Simulation summary

crystal	space group	case	functional	doping-optimized n-type power factor at 600 K for a 10 fs scattering time [μW/(cm K²)]	maximum p-type power factor at 600 K (τ = 10 fs) [μW/(cm K²)]
KAg3TiSe4	#215	-	a relaxation time of 10 fs in r²SCAN with spin-orbit coupling	19.1	36.8
TiSe3	#11	temperature: 600, doping: 21	a relaxation time of 10 fs in r²SCAN with spin-orbit coupling	82.0	19.8
Sc2CCl2	#166	temperature: 600, doping: 20	a relaxation time of 10 fs in r²SCAN with spin-orbit coupling	49.7	29.6
K2AgBi	#63	temperature: 600, doping: 19	a relaxation time of 10 fs in PBEsol	7.8	58.1